{"compound": "first intermediate of Si-N bond cleavage by H3PO4 in the silicon nitride cluster model Si(NH2)2F-NHSiH3 in water", "system": "4 further explicit waters, etchant at 1 mol/L, associative path; at this point: adduct", "method": "B3LYP-D4/C-PCM", "Si–N(leaving group) distance [angstrom]": 1.722, "silicon–oxygen distance in the new bond [angstrom]": 1.700, "angle of the new bond relative to the bond to the leaving group [°]": 118}
{"compound": "the product complex of the gas-phase reaction Si(CH3)3(N(CH3)2) + Si(OH)3(Si(OH)3) → Si(CH3)3(Si(OH)3) + Si(OH)3(N(CH3)2)", "system": "singlet; second reactant: a molecular model of an oxygen vacancy, which is an Si-Si bond; surface modeled: silica", "method": "ωB97X-D3(BJ)", "Si–N distance (bond broken in the reaction) [angstrom]": 5.08, "silicon-nitrogen bond order from Mayer analysis for the bond that the reaction breaks": 0.00, "scissile Si–Si bond distance [angstrom]": 4.14, "Si–Si Mayer bond order (breaking bond)": 0.00, "interatomic distance for the Si-Si bond made in the reaction [angstrom]": 2.32, "Mayer bond index for the Si-Si bond formed by the reaction": 0.90}
{"compound": "gaseous Si(NMe2)3(OMe)", "method": "PBE0-D3(BJ)", "distance from the central Si to the ligand N atom [angstrom]": 1.715, "distance from the central Si to the ligand O atom [angstrom]": 1.649, "q(Si) of the central atom, IAO [e]": 1.57, "atoms-in-molecules (AIM) charge of the central Si atom [e]": 3.18}
{"compound": "the second transition state in the aqueous cleavage of the Si-N bond of Si(NHSiH3)2(OH)-NHSiH3 (a cluster model of silicon nitride) by water (helped by F⁻)", "system": "3 further explicit waters, etchant at 1 mol/L, associative path; at this point: 2 H transfers", "method": "B3LYP-D4/C-PCM", "Si–N(leaving group) distance [angstrom]": 1.832, "unsigned wavenumber of the imaginary mode [1/cm]": 976}
{"compound": "fifth intermediate in the aqueous cleavage of the Si-N bond of Si(NH2)3-NH2 (a cluster model of silicon nitride) by HF with H3O⁺", "system": "3 further explicit waters, etchant at 1 mol/L, its parts already together, associative path; at this point: adduct", "method": "B3LYP-D4/C-PCM", "Si–N(leaving group) distance [angstrom]": 1.794}
{"compound": "seventh transition state in the aqueous cleavage of the Si-N bond of Si(NH2)F2-NH2 (a cluster model of silicon nitride) by F⁻", "system": "3 further explicit waters, etchant at 1 mol/L, associative path; at this point: Si-N breaks", "method": "B3LYP-D4/C-PCM", "Si–N(leaving group) distance [angstrom]": 2.718, "unsigned wavenumber of the imaginary mode [1/cm]": 120}
{"compound": "third transition state in the aqueous cleavage of the Si-N bond of Si(NHSiH3)2(NH2)-NH2 (a cluster model of silicon nitride) by F⁻", "system": "3 further explicit waters, etchant at 1 mol/L, associative path; at this point: Si-N breaks", "method": "B3LYP-D4/C-PCM", "Si–N(leaving group) distance [angstrom]": 2.657, "unsigned wavenumber of the imaginary mode [1/cm]": 120}
{"compound": "transition state of the gas-phase reaction Si(CH3)3(N(CH3)2) + cyclo[NHSiH2NHSiH2] → Si(CH3)3(NHSiH2NHSiH2N(CH3)2)", "system": "singlet path; second reactant: a molecular model of a silazane ring of two Si; surface modeled: silicon nitride", "method": "ωB97X-D3(BJ)", "Si-N distance (shorter breaking bond) [Å]": 2.01, "Si-N Mayer bond order (shorter breaking bond)": 0.61, "Si-N distance (longer breaking bond) [Å]": 2.02, "Si-N Mayer bond order (longer breaking bond)": 0.59, "Si-N distance (shorter forming bond) [Å]": 1.87, "Si-N Mayer bond order (shorter forming bond)": 0.76}
{"compound": "fourth transition state in the aqueous cleavage of the Si-N bond of Si(NH2)2F-NHSiH3 (a cluster model of silicon nitride) by H3PO4", "system": "6 further explicit waters, etchant at 1 mol/L, associative path; at this point: H transfer", "method": "B3LYP-D4/C-PCM", "Si–N(leaving group) distance [angstrom]": 1.853, "unsigned wavenumber of the imaginary mode [1/cm]": 827}
{"compound": "fourth intermediate in the aqueous cleavage of the Si-N bond of SiH(NH2)2-NHSiH3 (a cluster model of hydrogen-rich nitride or polysilazane) by water (helped by H3PO4)", "system": "3 further explicit waters, etchant at 1 mol/L, associative path; at this point: adduct", "method": "B3LYP-D4/C-PCM", "Si–N(leaving group) distance [angstrom]": 1.786}
{"compound": "the second intermediate in the aqueous cleavage of the Si-N bond of SiH-NH at a corner of the cage Si4(NH)6, whose other corners bear H (a cluster model of silicon nitride) by acid hydrolysis with H3O⁺", "system": "3 further explicit waters, etchant at 1 mol/L, associative path; at this point: adduct", "method": "B3LYP-D4/C-PCM", "remark": "a structure keeps a stray imaginary mode", "Si–N(leaving group) distance [angstrom]": 2.119, "silicon–oxygen distance in the new bond [angstrom]": 1.853, "angle of the new bond relative to the bond to the leaving group [°]": 170}
{"compound": "fifth intermediate in the aqueous cleavage of the Si-N bond of Si(NH2)2F-NHSiH3 (a cluster model of silicon nitride) by H3PO4 with H3O⁺", "system": "3 further explicit waters, etchant at 1 mol/L, its parts already together, associative path; at this point: adduct", "method": "B3LYP-D4/C-PCM", "Si–N(leaving group) distance [angstrom]": 1.941}
{"compound": "third transition state in the aqueous cleavage of the Si-N bond of Si(NH2)3-NHCH3 (a cluster model of SiCN) by water (helped by H3PO4)", "system": "3 further explicit waters, etchant at 1 mol/L, associative path; at this point: Si-N breaks", "method": "B3LYP-D4/C-PCM", "Si–N(leaving group) distance [angstrom]": 2.885, "unsigned wavenumber of the imaginary mode [1/cm]": 69}
{"compound": "fifth transition state in the aqueous cleavage of the Si-N bond of Si(NH2)3-N(SiH3)2 (a cluster model of silicon nitride) by two HF", "system": "3 further explicit waters, etchant at 1 mol/L, its parts already together, associative path; at this point: Si-N breaks", "method": "B3LYP-D4/C-PCM", "Si–N(leaving group) distance [angstrom]": 2.633, "unsigned wavenumber of the imaginary mode [1/cm]": 82}
{"compound": "third transition state in the aqueous cleavage of the Si-N bond of Si(NH2)3-NHSiH3 (a cluster model of silicon nitride) by NH2OH (by its O)", "system": "3 further explicit waters, etchant at 1 mol/L, associative path; at this point: Si-N breaks and H transfer", "method": "B3LYP-D4/C-PCM", "Si–N(leaving group) distance [angstrom]": 2.071, "unsigned wavenumber of the imaginary mode [1/cm]": 929}
{"compound": "the third transition state in the aqueous cleavage of the Si-N bond of Si(NH2)2F-NHSiH3 (a cluster model of silicon nitride) by H3PO4", "system": "no further explicit waters, etchant at 1 mol/L, associative path; at this point: Si-N breaks", "method": "B3LYP-D4/C-PCM", "Si–N(leaving group) distance [angstrom]": 3.358, "unsigned wavenumber of the imaginary mode [1/cm]": 97}
{"compound": "the second intermediate in the aqueous cleavage of the Si-N bond of Si(NH2)3-NHSiF3 (a cluster model of silicon nitride) by HF2⁻", "system": "3 further explicit waters, etchant at 1 mol/L, associative path; at this point: adduct", "method": "B3LYP-D4/C-PCM", "Si–N(leaving group) distance [angstrom]": 1.874, "silicon–fluorine distance in the new bond [angstrom]": 1.809, "angle of the new bond relative to the bond to the leaving group [°]": 179}
{"compound": "third intermediate in the aqueous cleavage of the Si-N bond of Si(NH2)2F-NHSiH3 (a cluster model of silicon nitride) by H3PO4", "system": "4 further explicit waters, etchant at 1 mol/L, associative path; at this point: adduct", "method": "B3LYP-D4/C-PCM", "Si–N(leaving group) distance [angstrom]": 1.759}
{"compound": "first intermediate formed when water, aided by HF, cleaves the Si-N bond of the silicon nitride model cluster Si(NH2)2F-NHSiH3 in aqueous solution", "system": "3 further explicit waters, etchant at 1 mol/L, associative path; at this point: adduct", "method": "B3LYP-D4/C-PCM", "Si–N(leaving group) distance [angstrom]": 1.721, "silicon–oxygen distance in the new bond [angstrom]": 1.862, "angle of the new bond relative to the bond to the leaving group [°]": 90}
{"compound": "fourth intermediate in the aqueous cleavage of the Si-N bond of SiF3-NHSiH3 (a cluster model of silicon nitride) by H2F3⁻", "system": "3 further explicit waters, etchant at 1 mol/L, associative path; at this point: adduct", "method": "B3LYP-D4/C-PCM", "Si–N(leaving group) distance [angstrom]": 1.983, "silicon–oxygen distance in the new bond [angstrom]": 1.783, "angle of the new bond relative to the bond to the leaving group [°]": 88}
{"compound": "first transition state in the aqueous cleavage of the Si-N bond of Si(NHSiH3)(OSiH3)(OH)-NHSiH3 (a cluster model of silicon oxynitride) by water", "system": "3 further explicit waters, in pure water, associative path; at this point: Si-O forms and 2 H transfers", "method": "B3LYP-D4/C-PCM", "Si–N(leaving group) distance [angstrom]": 1.773, "unsigned wavenumber of the imaginary mode [1/cm]": 694, "Si-O distance (forming bond) [angstrom]": 1.831, "forming bond–leaving group bond angle [°]": 88}
{"compound": "fifth transition state in the aqueous cleavage of the Si-N bond of Si(CH3)(NH2)2-NHSiH3 (a cluster model of SiCN) by H3PO4", "system": "3 further explicit waters, etchant at 1 mol/L, associative path; at this point: Si-N breaks", "method": "B3LYP-D4/C-PCM", "Si–N(leaving group) distance [angstrom]": 2.932, "unsigned wavenumber of the imaginary mode [1/cm]": 56}
{"compound": "product complex of the gas-phase reaction Si(CH3)2(N(CH3)2)2 + B(OH)(OSiH3)2 → Si(CH3)2(N(CH3)2)(OB(OSiH3)2) + HN(CH3)2", "system": "singlet; second reactant: a molecular model of boron's hydroxyl; surface modeled: silica", "method": "ωB97X-D3(BJ)", "Si–N distance (bond broken in the reaction) [angstrom]": 3.34, "silicon-nitrogen bond order from Mayer analysis for the bond that the reaction breaks": 0.00, "H–O distance (bond broken in the reaction) [angstrom]": 2.50, "hydrogen-oxygen bond order from Mayer analysis for the bond that the reaction breaks": 0.00, "Si–O distance (bond formed in the reaction) [angstrom]": 1.64, "Mayer bond order (MBO) of the Si–O bond created during the reaction": 1.17}
{"compound": "fourth transition state in the aqueous cleavage of the Si-N bond of Si(OH)3-NHSiH3 (a cluster model of silicon nitride) by water (helped by NH3)", "system": "3 further explicit waters, etchant at 1 mol/L, associative path; at this point: Si-N breaks", "method": "B3LYP-D4/C-PCM", "Si–N(leaving group) distance [angstrom]": 2.344, "unsigned wavenumber of the imaginary mode [1/cm]": 152}